Computed values

TiCu3Al2 [#194], silicon on the aluminum site, 1 in 12 by PBEsol => electronic density of states near the Fermi level (within about 0.4 eV) 0.461 states/eV per atom
Hf3Zr3CN3 [#1], tantalum on the zirconium site (next to 2 C and 4 N), 1 in 9 by BEEF-vdW (remark: doubtful: the cells may differ in a second way, such as a distortion that only some of them made, so their differences needn't come from the stated change) => electronic density of states near the Fermi level (within about 0.4 eV) 0.614 states/eV per atom
La2Co4Ge3P [#99], yttrium on the lanthanum site (next to 8 Co, 6 Ge, 4 La and 4 P), 1 in 6 by r2SCAN (remark: doubtful) => electronic density of states near the Fermi level (within about 0.4 eV) 0.593 states/eV per atom, electron spin polarization in an energy window around E_F 5.26 %, total spin magnetic moment of the cell 7.055 Bohr magnetons, largest local spin magnetic moment μ_spin 1.007 Bohr magnetons
CaIrFeGe2 [I-4m2], Ru substituting for Fe, 1 in 5 by PBEsol => electronic density of states near the Fermi level (within about 0.4 eV) 0.635 states/eV per atom, electron spin polarization in an energy window around E_F -33.83 %, total spin magnetic moment of the cell 3.028 Bohr magnetons, largest local spin magnetic moment μ_spin 0.858 Bohr magnetons
La4Si2Sb [#122], bismuth on the silicon site, 1 in 8 by PBEsol => electronic density of states near the Fermi level (within about 0.4 eV) 0.737 states/eV per atom
La5Sn3O [#69], sulfur on the oxygen site, 1 in 4 by r2SCAN => electronic density of states near the Fermi level (within about 0.4 eV) 0.786 states/eV per atom
Cu4TeSe5 [Pmmn] by PBEsol => electronic density of states near the Fermi level (within about 0.4 eV) 0.553 states/eV per atom
Ti2CrIr [#123], platinum on the iridium site, 1 in 8 by LDA (remark: doubtful: the result may owe much to the strain of another method's geometry) => electronic density of states near the Fermi level (within about 0.4 eV) 0.886 states/eV per atom, total spin magnetic moment of the cell 0.003 Bohr magnetons, largest local spin magnetic moment μ_spin 0.001 Bohr magnetons
half-Heusler NiMnSb by LDA => electronic density of states near the Fermi level (within about 0.4 eV) 0.319 states/eV per atom, electron spin polarization in an energy window around E_F 62.37 %, largest local spin magnetic moment μ_spin 3.732 Bohr magnetons; vs experiment: ordered moment = 3.85 μB (half-Heusler, for Mn, spin moment only, XMCD sum rules)
Sc4As3Te [P63/mmc], Pb substituting for As (site 1 of 2), 1 in 18 by HSEsol => electronic density of states near the Fermi level (within about 0.4 eV) 0.212 states/eV per atom
VCo3Si5 [#119], neutral vanadium-on-cobalt antisite (next to 8 Si), 36-atom cell by r2SCAN => electronic density of states near the Fermi level (within about 0.4 eV) 0.374 states/eV per atom
La2PdAu3Ge4 [#21], copper on the gold site (4-fold site), 1 in 9 by HSE06 => electronic density of states near the Fermi level (within about 0.4 eV) 0.333 states/eV per atom
Ba2CuGa3Al4 [#115], neutral missing gallium atom (4-fold site), 30-atom cell by PBEsol => electronic density of states near the Fermi level (within about 0.4 eV) 0.418 states/eV per atom
Ba5Bi3O [Fmmm], neutral O vacancy, 36-atom cell by r2SCAN => electronic density of states near the Fermi level (within about 0.4 eV) 0.222 states/eV per atom
Pd9CuBi2 [P4/mmm], Co substituting for Pd (site 4 of 4), 1 in 18 by TM => electronic density of states near the Fermi level (within about 0.4 eV) 0.584 states/eV per atom, electron spin polarization in an energy window around E_F -14.18 %, total spin magnetic moment of the cell 2.78 Bohr magnetons, largest local spin magnetic moment μ_spin 2.024 Bohr magnetons
ordered LaPd2Ga0.5Al1.5 [#21] by r2SCAN => electronic density of states near the Fermi level (within about 0.4 eV) 0.623 states/eV per atom
orthorhombic CaVO3 [Pnma] by HSE06 => electronic density of states near the Fermi level (within about 0.4 eV) 0.303 states/eV per atom
PdCuZnAl [#99], neutral aluminum-on-palladium antisite, 32-atom cell by vdW-DF3-opt2 => electronic density of states near the Fermi level (within about 0.4 eV) 0.272 states/eV per atom
Pt3Au2Cu2 [P-1] by PBEsol => electronic density of states near the Fermi level (within about 0.4 eV) 0.683 states/eV per atom
MgRuIrSn [#216] by HSE06 => electronic density of states near the Fermi level (within about 0.4 eV) 0.234 states/eV per atom
RuNiGaAl [#47] by AM05 => electronic density of states near the Fermi level (within about 0.4 eV) 0.332 states/eV per atom
Nb2AuC [#63] by HSE06 => electronic density of states near the Fermi level (within about 0.4 eV) 0.425 states/eV per atom
YHfGe [#129] by mBEEF => electronic density of states near the Fermi level (within about 0.4 eV) 0.712 states/eV per atom
La9InAl2 [#123], yttrium on the lanthanum site (site 3 of 4), 1 in 18 by SCAN+rVV10 => electronic density of states near the Fermi level (within about 0.4 eV) 1.105 states/eV per atom